DFT results

DFT (PBEsol) run on MgAuGaSe3 (space group Cm) finished: energy of formation = -0.6 eV per atom